When PbAl2TiO6 (space group P4/mmm) is calculated with SevenNet-0+D3(BJ) (machine-learned potential), the heat of formation is -2.30 eV/atom.
When Ge15Si (space group Pm) (pressure: 3 GPa) is calculated with PBEsol, the first-shell Si bond distance (max.) is 2.400 Å and the relative volume change is -3.828 %.
When SnSi5N8 (space group Pm) is calculated with PBEsol, the computed band gap is 2.96 eV.
When Ag2H (space group P-3m1) is calculated with LDA, the lowest Γ-point phonon frequency excluding acoustic modes (imaginary reported as negative) is 71.79 1/cm.